DFT results

| Formula | Symmetry | Case | Theory | Maximum local spin moment [μ_B] |
|---|---|---|---|---|
| RuTlF6(11-20) surface | R-3m | 7.7 Å film | optPBE-vdW | 2.065 |